Calculated properties

At the HSE level, the (Sn(In)–C(O)) defect complex in bixbyite indium(III) oxide (space group Ia-3, cubic) (charge 0, spin 1/2, on the In site with 6 O at a mean 2.18 Å, about C1 symmetry, nucleus: In with 1 C at 2.15 Å and 5 O at 2.19 to 2.29 Å, 2.15 Å from the atom with the most spin) (remark: the isotropic part lacks core polarization) shows a smallest-magnitude principal value of the ¹¹⁵In hyperfine tensor of -141 MHz, an intermediate-magnitude principal value of the ¹¹⁵In hyperfine tensor of -159 MHz and a principal ¹¹⁵In hyperfine coupling constant of largest magnitude of -162 MHz. At the r²SCAN+rVV10 level, antipolar orthorhombic (Pbca) Hf0.5Zr0.5O2 doped with 3.12 cat.% Zn, charge-compensated by oxygen vacancies on 1.56% of the O sites (clamped to the polar phase's (111) plane at +2% biaxial strain, in its own lowest orientation, one quasi-random Zr16Hf15ZnO63 cell) shows a mean qB(Zn) of 1.38 e, a mean qB(Hf) of 2.73 e, a mean qB(Zr) of 2.69 e and a mean qB(O) of -1.35 e. At the HSE06 on r²SCAN geometries level, an O atom (neighbours Ga at 1.86 Å (which has 4 O), Ga at 1.88 Å (4 O), Zn at 2.02 Å (4 O), Zn at 2.18 Å (4 O); H at 2.25 Å; 2.25 Å from the defect) at interstitial H (charge -1; as H on metal; nearest metals Zn at 1.7 Å, Ga at 1.9 Å, Zn at 2.1 Å, Ga at 2.4 Å and Zn at 2.9 Å) in amorphous In-Ga-Zn oxide (In:Ga:Zn = 1:3:6) (remark: such values missed their lab check; a learned potential made the glass; usually not the lowest form at this charge) shows a ¹⁷O quadrupolar coupling constant C_Q of 3.37 MHz and an electric field gradient asymmetry parameter of 0.38. At the GGA-PBEsol level, the band of the bend of SiH bonded to two Cl and Si (2 modes per cell) at the reacting site after the step SiHCl3(g) → SiHCl2* + Cl* (at two neighbouring top atoms (bare Si and bare Si)) on Si(111) surface with all other sites capped by H (1.2 nm² cell) (remark: the product may have lower forms) shows an intensity-weighted centroid of the harmonic frequencies of 724 cm-1. At the r²SCAN level, an H atom (neighbours Zn at 1.62 Å (which has 3 O), Zn at 1.66 Å (3 O), In at 2.37 Å (4 O); nearest O at 2.86 and 2.90 Å) at an O vacancy holding one H (charge -1; as H on metal; the missing O was bonded to 1 In, 1 Ga and 2 Zn; nearest metals In at 2.0 Å, Zn at 2.0 Å, Zn at 2.1 Å, Ga at 2.2 Å and Zn at 3.4 Å) in In-Ga-Zn oxide (amorphous, 1:1:2 metal atomic ratio) (remark: such values missed their lab check, which had only other elements; a learned potential made the glass; metals trap two of the electrons, and in HSE06 such forms are almost never as stable as charge +1; the sign means little, as η is near 1) shows a ²H quadrupolar coupling constant (C_Q) of 0.055 MHz and an electric field gradient asymmetry parameter of 0.95. According to PBEsol on HSE06 geometries, the Na(Al) defect in w-aluminum nitride (charge -1, spin 1/2, about Cs symmetry, nucleus: Al with 4 N at 1.81 to 1.91 Å, 5.12 Å from the atom with the most spin, mean of 2 alike) has a quadrupole coupling constant CQ(²⁷Al) of -6.87 MHz and a local spin population from Voronoi analysis of 0.002 electrons. According to r²SCAN, an O vacancy with added N near the interface of orthorhombic Hf0.5Zr0.5O2(100) on amorphous SiO2 (0.7 Å into the orthorhombic Hf0.5Zr0.5O2 from interface 1) (remark: one site in one model; the defect moves or rebonds away from this site; includes a wider rearrangement of the stack; its depth differs with its charge; the same calculation in HSE06 missed its lab check) has a (+5/+4) charge transition level above the VBM of orthorhombic Hf0.5Zr0.5O2 of 0.94 eV. At the LAK on r²SCAN geometries level, an O atom (bonded to 2 In and 2 Zn; 3.05 Å from the defect) at interstitial H (charge -1; as H on metal; nearest metals In at 1.9 Å, In at 1.9 Å, In at 2.5 Å, In at 3.1 Å and In at 3.4 Å) in a-InZnO (In:Zn = 2:1) (remark: such values missed their lab check; a learned potential made the glass; the structure isn't a minimum in HSE06; usually not the lowest form at this charge; includes a lasting rearrangement of the glass; the sign means little, as η is near 1) shows a ¹⁷O quadrupolar coupling constant C_Q of 1.51 MHz.